1. amorphous In-Ga-O with In:Ga = 3:1, Ga atom (neighbours O at 1.86, 1.88, 1.90, 2.00 and 2.15 Å; nearest metal Ga at 2.96 Å; 2.19 Å from the defect) at an O vacancy (charge +2; the missing O was bonded to 3 In and 1 Ga; nearest metals In at 2.0 Å, In at 2.0 Å, Ga at 2.2 Å, In at 2.6 Å and Ga at 3.7 Å): r2SCAN (remark: not checked against measurements; a learned potential made the glass; without the cell's charged background, about 0.2 eV higher per unit of positive charge; with the core hole its sign may differ) initial-state ΔBE(Ga 1s) vs. the Ga mean in the defect-free film 0.11 eV, initial-state Ga 1s core-level binding energy shift relative to the same atom in the defect-free structure 0.19 eV